Calculated properties

| crystal | symmetry | theory | E_form [eV/atom] |
|---|---|---|---|
| ordered Zr3Ge0.0625Si0.9375 | P1 | DFT (r2SCAN) | -0.60 |